DFT results

GAM gives ordered Ba₁.₅Sr₀.₅Si₃ in Amm2 (remark: doubtful: it includes the strain energy of another functional's geometry) a formation enthalpy of -0.08 eV/atom.